Computed values

[transition-state theory on r2SCAN+rVV10] bare W(110), reaction Hf(OiPr)4 → C12H27HfO4* + H* (by C-H scission; Hf(OiPr)4 = tetraisopropoxohafnium) at a full inhibitor layer of acetic acid (bound by AcOH → C2H3O2* + ½ H2; 7.4 per nm²), 1.48 nm² cell, gas at 10 Pa (remark: not checked against measurements; from a constrained structure, not a true saddle; the inhibitors move aside, over an unknown barrier; with estimated vibrations): Arrhenius activation energy of the reaction from the adsorbed state (250 °C) = 4.01 eV, log10 of the prefactor of the reaction from the adsorbed state in s⁻¹ (250 °C) = 9.6, log10 of the rate constant of the reaction from the adsorbed state in s⁻¹ (250 °C) = -29.0, log10 of the reaction probability per collision (250 °C) = -41.3
[transition-state theory on r2SCAN+rVV10] methyl-functionalized amorphous SiO2 (model of SiOCH) with 2.8 Si-CH3/nm² and 1.4 OH/nm², reaction O-H* + Hf(NMe2)4 → O-Hf(NMe2)3* + HNMe2 (Hf(NMe2)4 = tetrakis(dimethylamido)hafnium) at a full inhibitor layer of (dimethylamino)trimethylsilane (bound by SiMe3(NMe2) + H* → SiC3H9* + C2H7N; 0.7 per nm²), 1.45 nm² cell, gas at 10 Pa (remark: not checked against measurements; from a constrained structure, not a true saddle; one patch of a glass that a learned potential made; the slab may have a lower form; the top may be a constrained point on the way into the layer; with estimated vibrations): Arrhenius activation energy of the reaction from the adsorbed state (250 °C) = 0.62 eV, log10 of the prefactor of the reaction from the adsorbed state in s⁻¹ (250 °C) = 9.9, log10 of the rate constant of the reaction from the adsorbed state in s⁻¹ (250 °C) = 3.9, log10 of the reverse rate constant in s⁻¹ (250 °C) = -0.9, log10 of the reaction probability per collision (250 °C) = -8.0
[transition-state theory on r2SCAN+rVV10] clean TiN(100), reaction RuCp2 → C10H9Ru* + H* (by C-H scission, on the surface's metal atoms; RuCp2 = bis(cyclopentadienyl)ruthenium) at a full inhibitor layer of bis(dimethylamino)dimethylsilane (bound by SiMe2(NMe2)2 → SiC4H12N* + C2H6N*; 1.1 per nm²), less one molecule per cell,, 1.78 nm² cell, gas at 10 Pa (remark: not checked against measurements; an unconfirmed saddle; with estimated vibrations): Arrhenius activation energy of the reaction from the adsorbed state (250 °C) = 0.82 eV, log10 of the prefactor of the reaction from the adsorbed state in s⁻¹ (250 °C) = 12.8, log10 of the rate constant of the reaction from the adsorbed state in s⁻¹ (250 °C) = 4.9, log10 of the reaction probability per collision (250 °C) = -4.4
[transition-state theory on r2SCAN+rVV10] clean (0001) surface of ruthenium, reaction Hf(NEtMe)4 → C12H31HfN4* + H* (by C-H scission; Hf(NEtMe)4 = tetrakis(ethylmethylamido)hafnium) at a full inhibitor layer of (dimethylamino)trimethylsilane (bound by SiMe3(NMe2) → SiC5H14N* + ½ H2; 1.9 per nm²), 1.57 nm² cell, gas at 10 Pa (remark: not checked against measurements; an unconfirmed saddle; the inhibitors move aside, over an unknown barrier; with estimated vibrations): Arrhenius activation energy of the reaction from the adsorbed state (250 °C) = 0.46 eV, log10 of the prefactor of the reaction from the adsorbed state in s⁻¹ (250 °C) = 9.7, log10 of the rate constant of the reaction from the adsorbed state in s⁻¹ (250 °C) = 5.3, log10 of the reverse rate constant in s⁻¹ (250 °C) = 5.0, log10 of the reaction probability per collision (250 °C) = -9.4
[transition-state theory on HSE06-D3(BJ)//r2SCAN+rVV10] amorphous Al2O3 with 7.2 OH per nm², reaction O-H* + AlMe2(OiPr) → O-AlMe(OiPr)* + CH4 (AlMe2(OiPr) = isopropoxodimethylaluminium) at a full inhibitor layer of bis(dimethylamino)dimethylsilane (bound by SiMe2(NMe2)2 + H* → SiC4H12N* + C2H7N; 1.8 per nm²), less one molecule per cell,, 1.11 nm² cell, gas at 10 Pa (remark: not checked against measurements; one patch of a glass that a learned potential made; the slab has a lower form; with estimated vibrations): Arrhenius activation energy of the reaction from the adsorbed state (250 °C) = 0.57 eV, log10 of the rate constant of the reaction from the adsorbed state in s⁻¹ (250 °C) = 8.4, log10 of the reverse rate constant in s⁻¹ (250 °C) = -1.1, log10 of the reaction probability per collision (250 °C) = 0.0
[transition-state theory on optB88-vdW//r2SCAN+rVV10] native copper oxide modeled as Cu2O(100) with 5.6 bridging OH nm⁻², reaction O-H* + HfCp(NMe2)3 → O-Hf(C5H5)(NMe2)2* + HNMe2 (HfCp(NMe2)3 = (cyclopentadienyl)tris(dimethylamido)hafnium), 1.43 nm² cell, gas at 10 Pa (remark: r2SCAN+rVV10 missed its lab check on sticking probabilities): Arrhenius activation energy of the reaction from the adsorbed state (250 °C) = 0.19 eV, log10 of the rate constant of the reaction from the adsorbed state in s⁻¹ (250 °C) = 9.7, log10 of the reverse rate constant in s⁻¹ (250 °C) = 6.8, log10 of the reaction probability per collision (250 °C) = 0.0
[transition-state theory on rev-vdW-DF2//r2SCAN+rVV10] amorphous Si3N4 with 4.3 NH2 and 4.3 NH per nm², reaction [C3H6Cl2Si]H* + RuO4 → [C3H6Cl2Si]ORuO2(OH)* at a full inhibitor layer of trichloro(propyl)silane (bound by Si(nPr)Cl3 + H* → SiC3H7Cl2* + HCl; 2.6 per nm²), 1.16 nm² cell, gas at 10 Pa (remark: not checked against measurements; its edge-sharing tetrahedra may be unusually reactive; one patch of a glass that a learned potential made; the slab has a lower form; with estimated vibrations): Arrhenius activation energy of the reaction from the adsorbed state (250 °C) = 1.03 eV, log10 of the rate constant of the reaction from the adsorbed state in s⁻¹ (250 °C) = 2.3, log10 of the reverse rate constant in s⁻¹ (250 °C) = -0.3, log10 of the reaction probability per collision (250 °C) = -11.0
[transition-state theory on r2SCAN+rVV10] bare Cu(111), reaction SiH(NMe2)3 → Si(NMe2)3* + H* (SiH(NMe2)3 = tris(dimethylamino)silane), 0.88 nm² cell, gas at 10 Pa (remark: this method missed its lab check on sticking probabilities): Arrhenius activation energy of the reaction from the adsorbed state (250 °C) = 0.11 eV, log10 of the prefactor of the reaction from the adsorbed state in s⁻¹ (250 °C) = 12.8, log10 of the rate constant of the reaction from the adsorbed state in s⁻¹ (250 °C) = 11.7, log10 of the reverse rate constant in s⁻¹ (250 °C) = 7.7, log10 of the reaction probability per collision (250 °C) = 0.0
[transition-state theory on r2SCAN+rVV10] wurtzite CoO(0001) with 5.7 bridging OH per nm² (a model of cobalt's native oxide), reaction [C6H6N]* + Hf(NMe2)4 → NMe2* + [C6H6N]Hf(NMe2)3 (Hf(NMe2)4 = tetrakis(dimethylamido)hafnium) at a full inhibitor layer of aniline (bound by aniline + OH* → C6H6N* + H2O; 3.6 per nm²), less one molecule per cell,, 1.40 nm² cell, gas at 10 Pa (remark: not checked against measurements; a higher saddle may lie on the way; from a constrained structure, not a true saddle; the products lie above the transition state; the top may be a constrained point on the way into the layer; with estimated vibrations): Arrhenius activation energy of the reaction from the adsorbed state (250 °C) = 0.50 eV, log10 of the prefactor of the reaction from the adsorbed state in s⁻¹ (250 °C) = 12.1, log10 of the rate constant of the reaction from the adsorbed state in s⁻¹ (250 °C) = 7.2, log10 of the reaction probability per collision (250 °C) = -3.3
[transition-state theory on rev-vdW-DF2//r2SCAN+rVV10] a-HfO2 with a surface OH coverage of 6.7 per nm², reaction [C2H5O]* + HfI4 → I* + [C2H5O]HfI3 at a full inhibitor layer of ethanol (bound by EtOH + OH* → C2H5O* + H2O; 5.9 per nm²), less one molecule per cell,, 1.19 nm² cell, gas at 10 Pa (remark: not checked against measurements; a lower path may exist; from a constrained structure, not a true saddle; one patch of a glass that a learned potential made; the top may be a constrained point on the way into the layer; with estimated vibrations): Arrhenius activation energy of the reaction from the adsorbed state (250 °C) = 0.72 eV, log10 of the rate constant of the reaction from the adsorbed state in s⁻¹ (250 °C) = 5.1, log10 of the reaction probability per collision (250 °C) = -7.2
[transition-state theory on ωB97M-V//r2SCAN+rVV10] a-TiO2 with a surface OH coverage of 4.1 per nm², reaction O-H* + MoO2Cl2 → O-MoO2Cl* + HCl at a full inhibitor layer of acetylacetone (enol) (bound by Hacac + OH* → C5H7O2* + H2O; 2.0 per nm²), less one molecule per cell,, 1.46 nm² cell, gas at 10 Pa (remark: not checked against measurements; from a constrained structure, not a true saddle; one patch of a glass that a learned potential made; with estimated vibrations): Arrhenius activation energy of the reaction from the adsorbed state (400 °C) = 0.70 eV, log10 of the rate constant of the reaction from the adsorbed state in s⁻¹ (400 °C) = 7.3, log10 of the reaction probability per collision (400 °C) = -1.9
[transition-state theory on rev-vdW-DF2//r2SCAN+rVV10] clean (110) surface of molybdenum, reaction Mo(cht)(CO)3 → Mo(cht)(CO)3* (between the inhibitors; Mo(cht)(CO)3 = tricarbonyl(cycloheptatriene)molybdenum) at a full inhibitor layer of ethanol (bound by EtOH → C2H5O* + ½ H2; 5.9 per nm²), 1.54 nm² cell, gas at 10 Pa (remark: not checked against measurements; from a constrained structure, not a true saddle; the inhibitors move aside, over an unknown barrier; the top may be a constrained point on the way into the layer; with estimated vibrations): Arrhenius activation energy of the reaction from the adsorbed state (250 °C) = 1.95 eV, log10 of the rate constant of the reaction from the adsorbed state in s⁻¹ (250 °C) = -8.7, log10 of the reverse rate constant in s⁻¹ (250 °C) = -23.1, log10 of the reaction probability per collision (250 °C) = -22.8